DFT results

Formula  Space group  System  Functional  Remark  Electron band mass [mₑ]
Ga2Se5  C2/m  -  r2SCAN+D4  -  0.25
BeMg3Te4  P-43m  -  r2SCAN  -  0.33
Pb2ZnO2Cl2  C2/m  -  r2SCAN+rVV10  -  0.45
ZnTiO3 (zinc metatitanate)  Cmc21  -  r2SCAN+rVV10  doubtful  2.32
As2STe2  R-3m  two-dimensional crystal, 1L  r2SCAN+rVV10  -  0.10
PoRa  Fm-3m  -  HSE12  -  0.14
MgSe2SiTe2Tl2  C2  -  r2SCAN  -  0.34
BeCd4MgS3Te3  Cm  -  PBEsol  -  0.14
CuLaO3  Pbcm  -  PBEsol  -  2.51
Li2PbS2Se  Cmc21  -  LAK  -  0.84
O4Sn3Zn  Amm2  two-dimensional crystal, 2-layer slab  r2SCAN  doubtful  0.73
O6TaVZn  Cm  -  r2SCAN  doubtful  2.91
Mg4ZnSTe4  P1  -  PBEsol  -  0.16
YSc2N3  Cmcm  -  r2SCAN+D3(BJ)  -  0.40
Bi2InSSbTe5  Pm  -  PBEsol+D3(BJ)  doubtful: the gap is so narrow that the bands may be inverted  0.17
InGaSe3  C2/m  -  r2SCAN  -  0.15